Computed values

r2SCAN+rVV10 gives LaBiPdS5 (Pmc21) an enthalpy of formation of -1.01 eV per atom.